Calculated properties

We ran the learned potential PET-MAD, at its own relaxed structure and not DFT's on hexagonal Cs2Ru3Ge3 (cesium ruthenium germanide) (P-6m2, no. 187) and found that its MLIP-relaxed volume is 27.02 Å3/atom, its MLIP formation energy (MLIP-relaxed structures) is -0.156 eV/atom and its machine-learned force field energy above the hull of competing phases at MLFF-optimised geometries is 76 meV per atom.
We ran the learned potential PET-OMATPES, at its own relaxed structure and not DFT's on cubic Cs-V-Pt compound Cs3VPt4 (I-43m, no. 217) and found that its MLIP-relaxed volume is 37.15 Å3/atom, its MLIP formation energy (MLIP-relaxed structures) is 0.228 eV/atom and its machine-learned force field energy above the hull of competing phases at MLFF-optimised geometries is 560 meV per atom.
We ran the learned potential PET-MAD, at its own relaxed structure and not DFT's on tetragonal Ti-Ir-Zn compound TiIr2Zn (P4/mmm, no. 123) and found that its MLIP-relaxed volume is 14.33 Å3/atom, its MLIP formation energy (MLIP-relaxed structures) is -0.686 eV/atom and its machine-learned force field energy above the hull of competing phases at MLFF-optimised geometries is 130 meV per atom.
When monoclinic ReSi2P2 (Cc, no. 9) is calculated with the learned potential PET-MAD, at its own relaxed structure and not DFT's, the MLIP-relaxed volume is 16.40 Å3/atom, the MLIP formation energy (MLIP-relaxed structures) is -0.226 eV/atom and the machine-learned force field energy above the hull of competing phases at MLFF-optimised geometries is 99 meV per atom.
We ran the learned potential PET-MAD, at its own relaxed structure and not DFT's on tetragonal Sc-Ir-Au-Zn compound Sc2Ir3AuZn2 (P4/mmm, no. 123) and found that its MLIP-relaxed volume is 15.55 Å3/atom, its MLIP formation energy (MLIP-relaxed structures) is -0.722 eV/atom and its machine-learned force field energy above the hull of competing phases at MLFF-optimised geometries is 9 meV per atom.
We ran the learned potential PET-MAD, at its own relaxed structure and not DFT's on hexagonal Pd3Bi3I (palladium bismuth iodide) (P6_3/m, no. 176) and found that its MLIP-relaxed volume is 27.79 Å3/atom, its MLIP formation energy (MLIP-relaxed structures) is -0.259 eV/atom and its machine-learned force field energy above the hull of competing phases at MLFF-optimised geometries is 84 meV per atom.
When Th3AlSi3H2 (P-62m) is calculated with the learned potential PET-MAD, at its own relaxed structure and not DFT's, the MLIP-relaxed volume is 20.20 Å3/atom, the MLIP formation energy (MLIP-relaxed structures) is -0.608 eV/atom and the machine-learned force field energy above the hull of competing phases at MLFF-optimised geometries is 111 meV per atom.
We ran the learned potential PET-OMATPES, at its own relaxed structure and not DFT's on tetragonal Lu-Hf-Ni-Ir compound LuHfNiIr5 (P4/mmm, no. 123) and found that its MLIP-relaxed volume is 15.25 Å3/atom, its MLIP formation energy (MLIP-relaxed structures) is -0.708 eV/atom and its machine-learned force field energy above the hull of competing phases at MLFF-optimised geometries is 85 meV per atom.
We ran the learned potential PET-MAD, at its own relaxed structure and not DFT's on rhombohedral NaSr4LaN2 (sodium strontium lanthanum nitride) (R-3m, no. 166) and found that its MLIP-relaxed volume is 32.62 Å3/atom, its MLIP formation energy (MLIP-relaxed structures) is -0.581 eV/atom and its machine-learned force field energy above the hull of competing phases at MLFF-optimised geometries is 81 meV per atom.
When tetragonal KAc2Bi4Te2 (potassium actinium bismuth telluride) (P4mm, no. 99) is calculated with the learned potential PET-MAD, at its own relaxed structure and not DFT's, the MLIP-relaxed volume is 38.02 Å3/atom, the MLIP formation energy (MLIP-relaxed structures) is -0.992 eV/atom and the machine-learned force field energy above the hull of competing phases at MLFF-optimised geometries is 56 meV per atom.
We ran the learned potential PET-MAD, at its own relaxed structure and not DFT's on Ba3Ge3F2 (C2/m) and found that its MLIP-relaxed volume is 28.18 Å3/atom, its MLIP formation energy (MLIP-relaxed structures) is -1.968 eV/atom and its machine-learned force field energy above the hull of competing phases at MLFF-optimised geometries is 46 meV per atom.
We ran the learned potential PET-OMATPES, at its own relaxed structure and not DFT's on orthorhombic Y4NiC3 (yttrium nickel carbide) (Immm, no. 71) and found that its MLIP-relaxed volume is 18.06 Å3/atom, its MLIP formation energy (MLIP-relaxed structures) is -0.376 eV/atom and its machine-learned force field energy above the hull of competing phases at MLFF-optimised geometries is 77 meV per atom.
When Hg4CdSe (P4/nmm) is calculated with the learned potential PET-MAD, at its own relaxed structure and not DFT's, the MLIP-relaxed volume is 26.62 Å3/atom, the MLIP formation energy (MLIP-relaxed structures) is -0.195 eV/atom and the machine-learned force field energy above the hull of competing phases at MLFF-optimised geometries is 60 meV per atom.
When MgPtGa (F-43m) is calculated with the learned potential PET-MAD, at its own relaxed structure and not DFT's, the MLIP-relaxed volume is 18.66 Å3/atom, the MLIP formation energy (MLIP-relaxed structures) is -0.689 eV/atom and the machine-learned force field energy above the hull of competing phases at MLFF-optimised geometries is 100 meV per atom.
We ran the learned potential PET-MAD, at its own relaxed structure and not DFT's on orthorhombic NaLaCdO3 (sodium lanthanum cadmium oxide) (Imm2, no. 44) and found that its MLIP-relaxed volume is 14.55 Å3/atom, its MLIP formation energy (MLIP-relaxed structures) is -2.332 eV/atom and its machine-learned force field energy above the hull of competing phases at MLFF-optimised geometries is 37 meV per atom.
We ran the learned potential PET-MAD, at its own relaxed structure and not DFT's on Be5B (P63/mmc) and found that its MLIP-relaxed volume is 7.34 Å3/atom, its MLIP formation energy (MLIP-relaxed structures) is 0.088 eV/atom and its machine-learned force field energy above the hull of competing phases at MLFF-optimised geometries is 108 meV per atom.
We ran the learned potential PET-MAD, at its own relaxed structure and not DFT's on orthorhombic ScZr2Se4 (scandium zirconium selenide) (Cmmm, no. 65) and found that its MLIP-relaxed volume is 22.49 Å3/atom, its MLIP formation energy (MLIP-relaxed structures) is -1.641 eV/atom and its machine-learned force field energy above the hull of competing phases at MLFF-optimised geometries is 91 meV per atom.
We ran the learned potential PET-MAD, at its own relaxed structure and not DFT's on LaPd2Al2 (I4/mmm) and found that its MLIP-relaxed volume is 19.82 Å3/atom, its MLIP formation energy (MLIP-relaxed structures) is -0.876 eV/atom and its machine-learned force field energy above the hull of competing phases at MLFF-optimised geometries is 40 meV per atom.
We ran the learned potential PET-MAD, at its own relaxed structure and not DFT's on rhombohedral Li-Sr-Sn compound Li6SrSn (R-3m, no. 166) and found that its MLIP-relaxed volume is 23.96 Å3/atom, its MLIP formation energy (MLIP-relaxed structures) is -0.205 eV/atom and its machine-learned force field energy above the hull of competing phases at MLFF-optimised geometries is 74 meV per atom.
When rhombohedral NaY4C2H (R-3m, no. 166) is calculated with the learned potential PET-MAD, at its own relaxed structure and not DFT's, the MLIP-relaxed volume is 21.69 Å3/atom, the MLIP formation energy (MLIP-relaxed structures) is -0.427 eV/atom and the machine-learned force field energy above the hull of competing phases at MLFF-optimised geometries is 34 meV per atom.
When cubic AcAt (Fm-3m, no. 225) is calculated with the learned potential PET-MAD, at its own relaxed structure and not DFT's, the MLIP-relaxed volume is 42.84 Å3/atom and the MLIP formation energy (MLIP-relaxed structures) is -0.628 eV/atom.